First-principles data

Compound, Symmetry, Case, Functional, Volume per atom [Å3/atom]
PtPdSi2, "Pmn2_1, no. 31", under biaxial strain of -2% in the (001) plane, PET-OMat-S (machine-learned potential), 15